Simulation summary

1. Sc3TiMnP5 (R-3m): r2SCAN+rVV10 (remark: the magnetic order is undecided) maximum local moment m_max 3.32 Bohr magnetons, saturation magnetization 0.23 T, abs((N_↑ − N_↓)/(N_↑ + N_↓)) at E_F 7 %, energy of the lowest non-ferromagnetic order relative to the ferromagnetic state 0.0 meV per magnetic atom
2. Co3WN5 (P3m1): r²SCAN maximum local moment m_max 2.23 Bohr magnetons, saturation magnetization 0.00 T, abs((N_↑ − N_↓)/(N_↑ + N_↓)) at E_F 0.00 %, energy of the lowest non-ferromagnetic order relative to the ferromagnetic state -26 meV per magnetic atom
3. MgCoCuZn2As3 (#11): r2SCAN+rVV10 maximum local moment m_max 1.69 Bohr magnetons, saturation magnetization 0.00 T, abs((N_↑ − N_↓)/(N_↑ + N_↓)) at E_F 0.00 %, energy of the lowest non-ferromagnetic order relative to the ferromagnetic state -16 meV per magnetic atom
4. Fe2Co3 (#166): r²SCAN maximum local moment m_max 2.98 Bohr magnetons, saturation magnetization 2.34 T, abs((N_↑ − N_↓)/(N_↑ + N_↓)) at E_F 48 %, energy of the lowest non-ferromagnetic order relative to the ferromagnetic state 194.4 meV per magnetic atom
5. ScFeRh2 (Fm-3m): r²SCAN maximum local moment m_max 3.53 Bohr magnetons, saturation magnetization 0.90 T, abs((N_↑ − N_↓)/(N_↑ + N_↓)) at E_F 57 %, energy of the lowest non-ferromagnetic order relative to the ferromagnetic state 123 meV per magnetic atom
6. Li3FeO4 (#13): r2SCAN+U maximum local moment m_max 2.56 Bohr magnetons, saturation magnetization 0.00 T, energy of the lowest non-ferromagnetic order relative to the ferromagnetic state -22 meV per magnetic atom
7. HfV6Rh (#11): r²SCAN maximum local moment m_max 1.22 Bohr magnetons, saturation magnetization 0.00 T, abs((N_↑ − N_↓)/(N_↑ + N_↓)) at E_F 0.00 %
8. Nb3MnP4 (#187): r2SCAN+rVV10 (remark: the magnetic order is undecided) maximum local moment m_max 3.34 Bohr magnetons, saturation magnetization 0.34 T, abs((N_↑ − N_↓)/(N_↑ + N_↓)) at E_F 12 %, energy of the lowest non-ferromagnetic order relative to the ferromagnetic state 0.0 meV per magnetic atom